DFT results

When the surface step with line direction [1-12] on the (110) plane of cubic iridium (Fm-3m, cubic) (not reconstructed, height of one monolayer) is calculated with PBEsol (remark: not checked against measurements; not converged with the slab's thickness or the k-mesh; not resolved from the numerical error), the step-step repulsion coefficient A (in an energy per length of A/w² for terraces of width w) is 489 meV Å.
When the surface step with line direction [1-11] on the (110) plane of cubic tungsten (Im-3m, cubic) (not reconstructed, height of one monolayer) is calculated with RPBE on rescaled PBEsol geometries (remark: not checked against measurements; not resolved from the numerical error), the step-step repulsion coefficient A (in an energy per length of A/w² for terraces of width w) is 8 meV Å.
When the open step along [11-2] on the N-terminated (111) surface of cubic titanium nitride (Fm-3m, cubic) (not reconstructed, height of one monolayer) is calculated with r2SCAN+rVV10 on rescaled PBEsol geometries (remark: not checked against measurements; may include a rearrangement that the flat terrace's cell can't make; the unreconstructed terrace may be unstable against steps; a single point with large forces left, so relaxing it would change the energy; fitted to a few narrow terraces), the step-step repulsion coefficient A (in an energy per length of A/w² for terraces of width w) is 3355 meV Å.